| compound | space group | system | functional | substitution energy [eV] |
|---|---|---|---|---|
| FeCo<sub>7</sub>Ni<sub>2</sub> | No. 2 | Au<sub>Co</sub> (next to 9 Co, 1 Fe and 2 Ni), 1 in 21 | DFT (PBEsol) | 0.68 |